Q: What does r2SCAN+D3(BJ)-ATM give for Zn substituting for Ga in Rh7Ga [Fm-3m] (1 in 4)?
A: The density of states within about 0.4 eV of the Fermi level is 0.975 states/eV per atom.

Task: estimate the r²SCAN result for a slab model of the (110) surface of YScIrZn (about 10 Å thick).
Answer: density of states within about 0.2 eV of the Fermi level 0.796 states/eV per atom

Task: estimate the DFT-LDA result for the SrCu2SiS4 (100) surface [I-42m, tetragonal] (9.2 Å film) (remark: doubtful: it includes the strain energy of another functional's geometry).
Answer: surface energy 0.75 J/m2

Task: estimate the r²SCAN result for the IrRhZnAl (110) surface [F-43m, cubic] (10.5 Å film).
Answer: surface energy 2.20 J/m2

Q: What does TPSS give for pyrite-type SnO2 [Pa-3]?
A: The median energy of the optical transitions is 7.602 eV.

Q: What does MS1 give for the (101) surface of Y6In3O2 [I4/mmm] (4.6 Å film) (remark: doubtful: it includes the strain energy of another functional's geometry)?
A: The surface energy is 0.95 J/m2.

Q: What does MACE-MPA-0 (machine-learned potential) give for Ti3Fe [Pm-3n]?
A: The bulk modulus is 130 GPa.

Q: What does GGA-PBEsol give for the CaY2Se4 (110) surface [Imma, orthorhombic] (8.7 Å film)?
A: The electron affinity is 3.67 eV.

Q: What does r²SCAN give for BaPb4Te2S3 [Imm2, orthorhombic]?
A: The formation energy is -0.89 eV/atom.

Q: What does HSE give for ordered Zn0.25Cd0.5Hg0.25Te [P-42m, tetragonal] (remark: doubtful: it includes the strain energy of another functional's geometry)?
A: The energy of mixing from ZnHg3Te4 and ZnCd3Te4 in the P-43m structure is 0.779 meV/atom.

Task: estimate the r2SCAN+D3(BJ)-ATM result for a neutral Ga interstitial in Ti3GaC [Cmmm] (30-atom cell, from the pure elements).
Answer: formation energy 1.28 eV

Q: What does r2SCAN+rVV10 give for the (110) surface of WCo2Al [P4/mmm] (7.6 Å film)?
A: The density of states within about 0.2 eV of the Fermi level is 0.846 states/eV per atom.